Ba1 Cl6 Ra2 in P-62m
functional: r2SCAN+rVV10
density: 4.91 g/cm³
energy above competing phases: -3 meV/atom
cohesive energy: 4.49 eV/atom

Eu2 In1 N1 in Cmcm
functional: r²SCAN
density: 7.79 g/cm³
energy above competing phases: -23 meV/atom
cohesive energy: 3.81 eV/atom
states at Fermi level: 1.16 per eV per atom